Simulation summary

## Ge [I4_1/amd, tetragonal], neutral lattice vacancy, under +1% of biaxial strain in the (001) plane, 32-atom cell, from the pure elements
SevenNet-0 (machine-learned potential) results
defect formation energy: 1.0 eV
experiment: Ge (diamond cubic, Fd-3m): vacancy formation energy 2 eV (approximate, charged vacancies, quenching)